- TcSr₂O₄, thin (001)-oriented layer, about 13 Å thick, with Pb for the outermost Sr: DFT (LDA) electronic DOS in a window of about ±0.2 eV centered on the Fermi energy 0.358 states/eV per atom
- ordered Hf₀.₅Zr₀.₅Ge(010) surface [Pmc2₁], 10.7 Å film: DFT (r2SCAN) electronic DOS in a window of about ±0.2 eV centered on the Fermi energy 0.678 states/eV per atom
- Zr₂Si [P-62m]: DFT-PBEsol electronic DOS in a window of about ±0.2 eV centered on the Fermi energy 0.776 states/eV per atom
- CoRhSrSi₂(100) surface [I-4m2], 6.0 Å film: hybrid DFT (HSE06) (remark: doubtful) electronic DOS in a window of about ±0.2 eV centered on the Fermi energy 0.422 states/eV per atom
- Al₅Ni₂CoRu₂(110) surface [P4/mmm], 4.2 Å film: PBEsol+SOC (remark: doubtful) electronic DOS in a window of about ±0.2 eV centered on the Fermi energy 1.038 states/eV per atom
- Cu₃Pt₄W(100) surface [I4/mmm], 5.8 Å film: DFT (LDA) electronic DOS in a window of about ±0.2 eV centered on the Fermi energy 0.791 states/eV per atom
- In₃CuCo [P3m1]: DFT (r2SCAN) electronic DOS in a window of about ±0.2 eV centered on the Fermi energy 0.361 states/eV per atom
- Pd₃Se [Cmcm]: DFT (r2SCAN) electronic DOS in a window of about ±0.2 eV centered on the Fermi energy 0.342 states/eV per atom
- SnPd₅(100) surface [C2/m], 16.5 Å film: HSEsol electronic DOS in a window of about ±0.2 eV centered on the Fermi energy 0.345 states/eV per atom
- NiCoZr₂Sb₂(110) surface [I-42d], 4.3 Å film: hybrid DFT (HSE06) electronic DOS in a window of about ±0.2 eV centered on the Fermi energy 1.171 states/eV per atom
- Nb₂SnPtS₈ [Pm], 2D slab, 2 layers: HSEsol electronic DOS in a window of about ±0.2 eV centered on the Fermi energy 0.251 states/eV per atom
- ordered Mg₀.₂Zn₀.₈Pt [P4/mmm]: WC electronic DOS in a window of about ±0.2 eV centered on the Fermi energy 0.209 states/eV per atom
- InZn₂AgSr(100) surface [Imm2], 6.5 Å film: DFT (r2SCAN) electronic DOS in a window of about ±0.2 eV centered on the Fermi energy 0.475 states/eV per atom
- AgSr₄(010) surface [Fdd2], 3.8 Å film: EV93 electronic DOS in a window of about ±0.2 eV centered on the Fermi energy 1.617 states/eV per atom
- AgPd₄Ca₅(101) surface [P4/mmm], 13.7 Å film: DFT (r2SCAN) electronic DOS in a window of about ±0.2 eV centered on the Fermi energy 0.444 states/eV per atom
- AlNiRuNb [I-4m2]: hybrid DFT (HSE06) electronic DOS in a window of about ±0.2 eV centered on the Fermi energy 0.125 states/eV per atom